r2SCAN run on tetragonal TiCu4S4 in #121 finished: principal EFG component Vzz at the Ti site = 0.63 ×10²¹ V/m², asymmetry parameter η of the Ti EFG tensor = 0.00, unsigned quadrupole coupling constant (QCC) of Ti = 3.77 MHz, highest ν_NQR(Ti) = 0.808 MHz, principal EFG component Vzz at the S site = -1.46 ×10²¹ V/m², asymmetry parameter η of the S EFG tensor = 0.02
r2SCAN run on tetragonal Zr2Ba3O6 in #139 finished: average volume of barium atoms by Bader partitioning = 24.6 Å³, average volume of zirconium atoms by Bader partitioning = 15.0 Å³, average volume of oxygen atoms by Bader partitioning = 14.8 Å³
r2SCAN run on YNiB4 in Pbam finished: volume = 9.6 Å³ per atom
r2SCAN run on NbCoRhZn in F-43m finished: formation enthalpy = -0.36 eV/atom
r2SCAN run on triclinic Cu7O20Te2S2 in #2 finished: average volume of copper atoms by Bader partitioning = 9.7 Å³, average volume of tellurium atoms by Bader partitioning = 17.9 Å³, average volume of sulfur atoms by Bader partitioning = 3.5 Å³, average volume of oxygen atoms by Bader partitioning = 13.9 Å³
r2SCAN run on trigonal AlLaSi2 in #164 finished: DOS(EF) = 0.29 per eV per atom
r2SCAN run on monoclinic Ta2SnO6 in #12 finished: per-atom electron population of the occupied O(2p) states = 4.9, O 2p-band center vs. VBM (occupied states) = -4.14 eV
HSE06 run on NaMg(SO4)2 in P-3m1 finished: computed band gap in one spin channel = 8.02 eV